{"compound": "MgPd₃In₂", "space_group": "P-3m1, No. 164", "method": "r2SCAN", "B0 [GPa]": 126}
{"compound": "barium bismuthate", "space_group": "R-3, No. 148", "method": "r2SCAN", "solar absorptance αs (opaque) [%]": 80, "visible light transmission (VLT) through a 10 nm film [%]": 91, "width of the hyperbolic frequency range [eV]": 0.42, "absorptive part ε2 of the interband dielectric function averaged from 800 to 2500 nm": 4.8}
{"compound": "Ce₂UTaN₄", "space_group": "P2/m, No. 10", "method": "r2SCAN", "NN Ta–N separation [Å]": 2.18, "NN U–N separation [Å]": 2.32, "NN Ce–N separation [Å]": 2.49}
{"compound": "K₄PbU₃O₁₂", "space_group": "Im-3m, No. 229", "method": "r2SCAN", "modulus of elasticity in shear [GPa]": 44.2, "elastic modulus [GPa]": 116, "Poisson's coefficient ν": 0.31, "crystallographic density Dx [g/cm3]": 6.36, "hydrostatic bulk modulus [GPa]": 105, "universal elastic anisotropy index": 1.9}
{"compound": "Ba₂RuZn₄", "space_group": "I4/mmm, No. 139", "method": "r2SCAN", "NN Ru–Zn separation [Å]": 2.36, "NN Ba–Zn separation [Å]": 3.41}
{"compound": "SrCaAu₂Bi₂", "space_group": "P-3m1, No. 164", "method": "r2SCAN+rVV10", "ε1 at 633 nm": 16, "absorptive part ε2 of the complex permittivity for 633 nm light": 27}
{"compound": "C₂₄H₃₂CuN₄O₆", "space_group": "P-1, No. 2", "method": "r2SCAN+rVV10", "linear pressure coefficient of Eg [meV/GPa]": 2.4, "calculated bandgap volume deformation potential αV [eV]": -0.03, "calculated direct band gap deformation potential ∂Eg,dir/∂ln V [eV]": -0.43, "hydrostatic bulk modulus [GPa]": 13.7}
{"compound": "sodium barium orthovanadate", "space_group": "Cmcm, No. 63", "method": "r2SCAN", "calculated lowest direct bandgap [eV]": 3.80}
{"compound": "BiInS₂", "space_group": "P2₁/m, No. 11", "method": "r2SCAN shifted to the HSE06 gap + SOC", "RI (long-wavelength limit)": 3.70, "ε∞": 13.7, "refractive index at 589 nm": 3.69, "static electronic birefringence": 1.352, "589 nm birefringence": 0.300, "optical absorption edge at 1 μm⁻¹ (direct transitions only) [eV]": 0.69}
{"compound": "Zr2GaP", "space_group": "Cmcm", "method": "r2SCAN", "absorptive part ε2 of the interband dielectric function averaged from 800 to 2500 nm": 29}
{"compound": "LaNi₄Ga₆", "space_group": "P-6m2, No. 187", "method": "r2SCAN", "mean atomic volume [Å3/atom]": 15}
{"compound": "potassium lanthanum sulfide", "space_group": "P6₃/mmc, No. 194", "method": "r2SCAN+rVV10 shifted to the HSE06 gap", "RI (long-wavelength limit)": 2.13, "ε∞": 4.56, "refractive index at 589 nm": 2.24, "static electronic birefringence": 0.110, "589 nm birefringence": 0.133, "Abbe number": 15}